First-principles data

[rev-vdW-DF2] atomic Ru adsorbed on Ru(0001) precovered with 9.8 NH per nm², 1.02 nm² cell: shortest bond from adsorbate Ru to surface Ru = 2.38 Å